Simulation summary

DFT (PBEsol) predicts that Nb3W3Ga2 (R32) (+1% biaxial strain in the (11-20) plane) has a density of electronic states g(E) within roughly 0.2 eV on either side of the Fermi level of 1.021 states/eV per atom, a ΔE vs. the undeformed cell of 3.014 meV per atom and a mean in-plane stress σ∥ (positive = tensile) of 3.041 GPa.
r2SCAN meta-GGA gives FeCo4Pd (P3m1) a density of electronic states g(E) within roughly 0.2 eV on either side of the Fermi level of 0.572 states/eV per atom, a spin polarisation near the Fermi level of -52.39 % and a max. atomic spin moment ms of 2.945 μ_B.
LAK gives HfAu2 (I4/mmm) a density of electronic states g(E) within roughly 0.2 eV on either side of the Fermi level of 0.529 states/eV per atom and a mean Fermi speed of 3.567 10⁵ m/s.
DFT (PBEsol) gives NbV5 (P-3m1) a density of electronic states g(E) within roughly 0.2 eV on either side of the Fermi level of 1.628 states/eV per atom.